First-principles data

Compound  Symmetry  Method  Volume-normalized absorption cross section of a small nanosphere in water (400–700 nm) [μm²/μm³]  Volume-normalized absorption cross section of a small nanosphere in water (700–1350 nm) [μm²/μm³]
tetragonal GaRh4Mg3  P4/mmm  r2SCAN  22  7.2
ScNi4Pt  F-43m  r2SCAN  16  3.6
rhombohedral InPt3Ca2  R-3m  r2SCAN  24  4.0
monoclinic AlPd3Ca  Cm  r2SCAN  22  5.5
tetragonal Ti3Tb2Si4  P41212  r2SCAN  15  6.2
ScTi2  Cmcm  r2SCAN  13  4.1
monoclinic Ag2Cu5Pd2  C2/m  r2SCAN  24  4.4
orthorhombic SnHgSe  Cmcm  r²SCAN+rVV10  8.1  2.0